According to HSE06, Mn$_2$TiF$_8$ (C2/m) has a calculated E$_g$ of 3.69 eV.
According to r²SCAN+rVV10, K2Mg(CO3)2·4H2O (P21/c) has a calculated E$_g$ of 5.44 eV.
According to HSE06, Ag$_2$BiF$_6$ (Pmn2$_1$) has a calculated E$_g$ of 0.00 eV.
At the GW (G0W0@HSE06) level, CoMnSe$_2$ (P-4m2) shows a calculated E$_g$ of 1.49 eV.